DFT results

* AlGa3O4 (space group C2): r2SCANh (remark: doubtful: it includes the strain energy of another functional's geometry) energy of mixing from GaO and AlO in the Immm structure -29.18 meV/atom